* CH2CH(C)O on Mo(111): rev-vdW-DF2 (remark: this method missed its lab check) formation energy referenced to gas-phase CH4, H2O and H2 1.73 eV
* Al(N(CH3)2)F on the Al/Ir-terminated IrAl(110) surface: RPBE//rev-vdW-DF2 (remark: the same calculation in rev-vdW-DF2 missed its lab check) formation energy referenced to solid Al and gas-phase CH4, NH3, HF and H2 -0.85 eV
* Al(CH3)Cp adsorbed on Al-terminated θ-CuAl2(001): RPBE//rev-vdW-DF2 (remark: the same calculation in rev-vdW-DF2 missed its lab check; a bond is so stretched that an adsorbate may be little more than its pieces) ΔE_f (vs. Al(s), CH4(g), H2(g)) 7.22 eV
* CH2CCH adsorbed on Rh(211): RPBE//rev-vdW-DF2 (remark: the same calculation in rev-vdW-DF2 missed its lab check) ΔE_form (ref. CH4(g) and H2(g)) 3.57 eV